Calculated properties

At the DFT-PBEsol level, a selenium dopant on a sulfur site (Se$_{\mathrm{S}}$) in triclinic Sc$_{6}$As$_{3}$PS$_{2}$ in P-1, triclinic (substitution level 1/6) shows a density of states within about 0.4 eV of the Fermi level of 0.299 states/eV per atom.
At the hybrid DFT (HSE06) level, an iron dopant on a tungsten site (Fe$_{\mathrm{W}}$) in tetragonal calcium wolframate (25% Fe-doped) (remark: doubtful: two programs disagree under PBEsol) shows a calculated widest gap near the Fermi level of 3.486 eV.
According to optB86b-vdW, TaW3S4Se4 in Cm has a density of states within about 0.4 eV of the Fermi level of 0.278 states/eV per atom.
At the r2SCAN+D3(BJ) level, tetragonal CaIn$_{2}$Ir$_{4}$Ge$_{4}$ in I-42m, tetragonal shows a volume of 18.7 Å³/atom.
At the rMS-RPBEl level, a 2D slab of CdI2-type silicon(IV) sulfide (2 ML) shows an electron affinity of 4.63 eV.
According to DFT-PBEsol, a neutral sodium-on-indium antisite defect (Na$_{\mathrm{In}}$) in clinopyroxene NaInGe$_{2}$O$_{6}$ (cell size N$_{atoms}$ = 40) has a calculated widest gap near the Fermi level of 2.684 eV and a calculated gap between filled and empty levels of 0.000 eV.
According to N12, the (11-20) facet of rhombohedral MgRh$_{4}$Zn$_{3}$ in R-3m, rhombohedral (6.4 Å slab) has a density of states within about 0.2 eV of the Fermi level of 0.936 states/eV per atom.
According to hybrid DFT (HSE06), the (010) surface of MgCdHgS3 in Imm2 (6.2 Å film) has a surface energy of 0.43 J/m2.
At the PET-OMat-S (machine-learned potential) level, tetragonal Ti$_{2}$ZnAl in P4/mmm, tetragonal shows a volume of 15.8 Å³/atom.
At the r2SCAN+D3(BJ)+SOC level, the (001) surface of Pt5Cu6Zn in Immm (11.4 Å film) (remark: doubtful: it includes the strain energy of another functional's geometry) shows a surface energy of 2.47 J/m2.
At the SCAN+rVV10 level, the (100) facet of monoclinic Ti$_{6}$CN$_{3}$ in P2$_{1}$/m, monoclinic (8.0 Å slab) shows a density of states within about 0.2 eV of the Fermi level of 0.495 states/eV per atom.
At the DFT (LDA) level, rhombohedral Ir$_{4}$Bi$_{3}$AsS$_{4}$ in R3, rhombohedral (remark: doubtful: it includes the strain energy of another functional's geometry) shows an energy of mixing from IrBiS and IrAsS in the P213 structure of 48.62 meV/atom.
According to DFT-PBEsol, tetragonal V$_{4}$Cr$_{5}$ in I4/mmm, tetragonal has a volume of 11.8 Å³/atom.
According to hybrid DFT (HSE06), a neutral hydrogen interstitial (H$_{\mathrm{i}}$) in rhombohedral KNa$_{2}$Ag$_{3}$P$_{2}$ in R-3m, rhombohedral (32-atom cell, μ$_{i}$ = μ$_{i}$(pure element)) (remark: doubtful: it includes the strain energy of another functional's geometry) has a formation energy of 1.08 eV.
At the DFT (r2SCAN) level, the (10-11) facet of trigonal Ti$_{10}$Sn$_{7}$ in P-31m, trigonal (8.7 Å slab) shows a surface energy of 1.43 J/m2.
At the DFT-PBEsol level, a zinc dopant on a gallium site (Zn$_{\mathrm{Ga}}$) (site 1 of 2) in rhombohedral Sc$_{3}$GaO$_{6}$ in R-3, rhombohedral (substitution level 1/4) shows a substitution energy of 3.16 eV.
At the hybrid DFT (HSE06) level, a neutral W-on-Ta antisite in TaW4Mo in P21/m (24-atom cell) shows a density of states within about 0.4 eV of the Fermi level of 0.312 states/eV per atom.
According to r2SCAN+D3(BJ), a neutral nitrogen monovacancy (V$_{\mathrm{N}}$) (next to 4 Hf and 2 Sc) in trigonal ScHf$_{3}$N$_{2}$ in P-3m1, trigonal (36-atom cell, μ$_{i}$ = μ$_{i}$(pure element)) has a formation energy of 4.34 eV.
At the PET-MAD-S 1.6 (machine-learned potential) level, the (110) facet of monoclinic Ba$_{3}$Zn$_{4}$Ge$_{2}$ in C2/m, monoclinic (12.4 Å slab) shows a surface energy of 0.78 J/m2.
According to MEAM (force field), tetragonal MoPt$_{8}$ in I4/mmm, tetragonal has a lowest optical phonon at the zone centre (negative if imaginary) of 89.55 cm⁻¹.
According to rev-vdW-DF2, monoclinic SiGeS$_{2}$Se$_{2}$ in P2$_{1}$, monoclinic has a formation energy of -0.43 eV/atom.
According to r2SCAN+rVV10, a neutral chlorine monovacancy (V$_{\mathrm{Cl}}$) (4-fold site) in a sheet of LiZnCl$_{3}$ (cell size N$_{atoms}$ = 40) has a net spin moment of the cell of 1 μB and a largest spin moment on one atom of 0.218 μB.
At the DFT-PBEsol level, the (001) facet of tetragonal Hf$_{4}$TaN$_{4}$ in I4/m, tetragonal (9.1 Å slab) shows a surface energy of 1.84 J/m2.
At the PBEsol+SOC level, the (010) facet of monoclinic GdTaO$_{4}$ (gadolinium orthotantalate) in P2/c, monoclinic (10.9 Å slab) shows a surface energy of 0.72 J/m2.
According to SevenNet-0 (machine-learned potential), orthorhombic Ir$_{3}$Zn$_{2}$Ga in Cmmm, orthorhombic has a bulk modulus of 233 GPa.
At the DFT-PBEsol level, the (100) surface of Pt5Sn in Cmmm (10.0 Å film) shows a density of states within about 0.2 eV of the Fermi level of 0.752 states/eV per atom.
At the MACE-MPA-0 (machine-learned potential) level, TaNbPd in P4/nmm shows a shear modulus (Hill average) of 69.45 GPa, a Young's modulus (Hill average) of 186.6 GPa, an elastic constant C11 of 291.0 GPa, an elastic constant C12 of 181.1 GPa, an elastic constant C13 of 141.4 GPa and an elastic constant C33 of 280.5 GPa.
According to hybrid DFT (HSE06), a neutral selenium-on-sulfur antisite defect (Se$_{\mathrm{S}}$) (site 2 of 3) in trigonal Ta$_{2}$W$_{2}$S$_{3}$Se$_{5}$ in P3m1, trigonal (cell size N$_{atoms}$ = 36) has a density of states within about 0.4 eV of the Fermi level of 0.281 states/eV per atom.
At the mBEEF level, the (110) facet of tetragonal ZrPdAg in I4mm, tetragonal (4.9 Å slab) (remark: doubtful: it includes the strain energy of another functional's geometry) shows a surface energy of 1.28 J/m2.
At the DFT-PBEsol level, HgZnS2 in Pmc21 shows a volume of 22.0 Å³/atom.
According to hybrid DFT (HSE06), Zr3GeSi in C2/m has a density of states within about 0.4 eV of the Fermi level of 0.592 states/eV per atom.
According to DFT-PBEsol, the (11-20) facet of hexagonal LaCo$_{2}$ in P6/mmm, hexagonal (3.9 Å slab) has a surface energy of 1.68 J/m2.